Calculated properties

PBEsol gives the point defect V_{C}^0 in PbZr2C MAX phase (32-atom cell) a density of states within about 0.4 eV of the Fermi level of 0.503 states/eV per atom.
SCAN+rVV10 gives the point defect Mg_{Tl} in TlAgFr2I6 [Fm-3m, No. 225] (1 in 4) (remark: doubtful) a density of states within about 0.4 eV of the Fermi level of 0.537 states/eV per atom.
MS1 predicts that the point defect B_{C} (next to 3 Mo and 3 Ta) in Mo5Ta2C3N4 [P-6m2, No. 187] (11.1% B) has a density of states within about 0.4 eV of the Fermi level of 0.422 states/eV per atom.
HSE06 predicts that Rh8W3Mo [Cm, No. 8] has a density of states within about 0.4 eV of the Fermi level of 0.523 states/eV per atom.
OFR2 gives GaZn3Ba3 [P-1, No. 2] a density of states within about 0.4 eV of the Fermi level of 0.837 states/eV per atom.
r²SCAN gives Si substituting for Ir in Nb3Ir [Pm-3n] (1 in 8) a density of states within about 0.4 eV of the Fermi level of 0.679 states/eV per atom.
LDA gives the point defect Rh_{Zr} in 1T-zirconium ditelluride (1 in 9) a density of states within about 0.4 eV of the Fermi level of 0.336 states/eV per atom.
HSE12 gives the point defect Zn_{Al} in AlCo2Si2 [P-3m1, No. 164] (1 in 9) a density of states within about 0.4 eV of the Fermi level of 0.230 states/eV per atom.